According to RPBE + defect scattering theory, off-center N on Ta's site in hexagonal TaSi2 (space group P6222) (remark: not checked against measurements; another form has nearly the same energy) has a direction-averaged residual resistivity per atomic percent in the dilute limit of 63.1 μΩ cm per at.%.